crystal & system & functional & remark & result \\
\hline
bare Ir(111) surface & ordered monolayer of the thiol C12H26S (R-SH → RS* + ½ H2, R = dodecyl), coverage 5.24 molecules nm⁻², 1 per surface cell & optB88-vdW on rev-vdW-DF2 geometries & this kind of calculation missed its lab check; such changes were mostly too negative; noisy by about 0.05 eV & ΔΦ -2.32 eV \\
amorphous Si$_{3}$N$_{4}$ surface with 4.3 NH$_{2}$ nm⁻² and 4.3 NH nm⁻² & reaction N-H* + HfCpCl3 → N-Hf(C5H5)Cl2* + HCl (HfCpCl3 = trichloro(cyclopentadienyl)hafnium) at a full inhibitor layer of acetylacetone (enol) (bound by Hacac + NH2* → C5H7O2* + NH3; 3.4 per nm²), less one molecule per cell,, A = 1.16 nm², P = 10 Pa & transition-state theory on HSE06-D3(BJ)//r²SCAN+rVV10 & not checked against measurements; from a constrained structure, not a true saddle; its edge-sharing tetrahedra may be unusually reactive; one patch of a glass that a learned potential made; the separated products may be too high; the slab has a lower form; with estimated vibrations & lg(r$_{net}$ / s⁻¹) per site, competing pathways excluded, T = 150 °C -17.9; lg(r$_{net}$ / s⁻¹) per site, competing pathways excluded, T = 250 °C -15.2; lg(r$_{net}$ / s⁻¹) per site, competing pathways excluded, T = 350 °C -13.3 \\